With HSE06 hybrid DFT, we obtain for an O vacancy near the interface of SiO2 on Si0.75Ge0.25(110) strained to Si (2.4 Å into the amorphous SiO2 from interface 1, at a site bonded to 2 Si) (remark: one site in one model; shallow levels aren't counted) a charge state with the lowest formation energy at every Fermi level in the Si0.75Ge0.25 gap of 0.00 e. With DFT-LDA, we obtain for perovskite SrHfO3 with 1 Zn and 2 Nb both substituting for Hf per 8 formula units (lowest-energy configuration found, zero stress, space group P-1, pseudocubic axes with a ≤ b ≤ c) (remark: not checked against measurements) an a-axis lattice constant of 3.995 Å, a lattice parameter b of 4.007 Å, a lattice parameter c of 4.016 Å, a V_cell/Z of 64.29 Å3, an average M–X–M angle between connected octahedra of 157.3 degrees and a max(abs(α − 90°), abs(β − 90°), abs(γ − 90°)) of 0.3 degrees. Calculations on an O atom (bonded to 2 In and 2 Zn; 2.66 Å from the defect) at an O vacancy with one H 3.4 Å away (charge -1; as H on metal; the missing O was bonded to 4 Zn; the metals nearest to the vacant site are In at 1.8 Å, Zn at 1.9 Å, Zn at 1.9 Å, Zn at 2.7 Å and Zn at 3.1 Å) in amorphous ternary oxide containing indium and zinc in a mole ratio of 1 to 3 with HSE06 on r²SCAN geometries (remark: such values missed their lab check; a learned potential made the glass; it may ionize in a larger cell; metals trap two of the electrons, and in HSE06 such forms are almost never as stable as charge +1; the sign means little, as η is near 1) yield a ¹⁷O quadrupolar coupling constant C_Q of 2.24 MHz. Calculations on atomic Rh adsorbed on Si-terminated MnP-type RhSi(011) (axes b < a < c) precovered with 15.2 Si per nm² (1.58 nm² cell) with rev-vdW-DF2 (remark: this method missed its lab check on clean surfaces) yield a formation energy relative to Rh(s) of -0.59 eV and a shift in adsorption energy vs. the clean surface (positive if weaker) of -1.29 eV. Calculations on diffusion of the interstitial N along the coincidence interface of Si-terminated NiSi2(111) with Ta-terminated WC-type TaN(0001) (periodic interface cell with 7:12 surface cells, 10.9° between the lattices, TaN strain -1% × -1%) with DFT (PBEsol) (remark: the same calculation in r2SCAN missed its lab check; an idealized interface) yield a defect segregation energy with respect to bulk NiSi2 (negative = bound) of -2.31 eV. With PBE0-D3(BJ)/SMD//B3LYP-D4, we obtain for the aqueous cleavage of the Ta-O bond of TaO(OH)2-OTaO(OH)2 (a cluster model of Ta2O5) by water (no further explicit waters, etchant at 1 mol/L, hydrolysis) (remark: this method missed its lab check; the change with temperature is unreliable; the metal has fewer neighbors than in many solids, so may react far more easily than its film; the metal may hold too few waters; ωB97M-V's barriers on metals are below measured ones; forms with a further bridge, which can be much lower, were left out) a common logarithm of the transition-state theory (TST) rate per bond per second in pure water at 80 °C of 6.2 and a common logarithm of the transition-state theory (TST) rate per bond per second in pure water at 160 °C of 7.1. Calculations on an O atom (bonded to 2 Ga and 1 Zn; 2.87 Å from the defect) at interstitial H (charge -1; as H on metal; nearest metals Zn at 1.6 Å, Ga at 2.1 Å, Ga at 2.4 Å, Zn at 3.0 Å and Zn at 3.1 Å) in amorphous ternary oxide containing gallium and zinc in a mole ratio of 1 to 1 with HSE06 on r²SCAN geometries (remark: such values missed their lab check; a learned potential made the glass; usually not the lowest form at this charge) yield a ¹⁷O quadrupolar coupling constant C_Q of 4.66 MHz. Calculations on a self-supporting film (orientation (110), thickness 4.8 nm) of intermetallic CuAl2 (space group I4/mcm, no. 140) (45-layer slab, Al-terminated on both sides, outermost Al–Al interlayer spacing 1.35 Å before relaxation) with RPBE on rescaled r²SCAN geometries (remark: this method missed its lab check on elements' work functions) yield a Φ of 4.33 eV.